Crystal	System	Theory	Remark	¹⁷O quadrupolar coupling constant C_Q [MHz]	η (EFG)
InGaZnO4 in a low-density amorphous state at 5.24 g/cm³	O atom (bonded to 1 In, 1 Ga and 1 Zn; 3.31 Å from the defect) at interstitial H (charge -1; as H on metal; nearest metals Zn at 1.6 Å, Zn at 1.8 Å, Zn at 3.3 Å, Ga at 3.4 Å and Ga at 3.7 Å)	r²SCAN	such values missed their lab check; a learned potential made the glass; usually not the lowest form at this charge	4.75	0.53